Simulation summary

According to r2SCAN+rVV10, GaAl5Se6 (space group C2/m, no. 12) (element: Se) has a formation energy of a surface Se vacancy of 3.52 eV.